First-principles data

| formula | space group | measured | functional | shear modulus μ [GPa] | E-modulus [GPa] |
|---|---|---|---|---|---|
| Ca2NiH6 | I4/mmm, no. 139 | - | DFT-r2SCAN | 55 | 129 |
| BaLaGe3 | I-42d | - | DFT-r2SCAN | 26 | 67 |
| Cu5MnFe4In10O25 | Amm2, no. 38 | - | r²SCAN+U | 46 | 127 |
| MnZn2As2 | Ima2 | - | DFT-r2SCAN | 36 | 90 |
| AgZn2InSe4 | I-42m, no. 121 | - | r²SCAN+rVV10 | 19 | 53 |
| SrHoCuFeO5 | P4mm, no. 99 | - | r²SCAN+U | 67 | 172 |
| Mn3Co4Ga | I4/mmm, no. 139 | - | DFT-r2SCAN | 115 | 290 |
| Ni4Pt3 | R-3m, no. 166 | - | DFT-r2SCAN | 104 | 270 |
| Mg2Co6C | Fm-3m, no. 225 | - | DFT-PBEsol | 63 | 171 |
| GeS2 | I-42d | GeS2 (amorphous): shear modulus 6.06 GPa (glass, listed for glass transition range), Young's modulus 20 GPa | DFT-r2SCAN | 16 | 40 |
| Ni5N | I4/m, no. 87 | - | DFT-r2SCAN | 67 | 182 |
| Y2VMoO6 | P21/c | - | r²SCAN+U | 63 | 169 |